Computed values

Q: What does r2SCAN+rVV10 give for Si-N glass (14 at.% N, balance Si, ρ = 2.564 g/cm³) (remark: a learned potential made the glass)?
A: The pressure in the simulation cell is 2.9 GPa.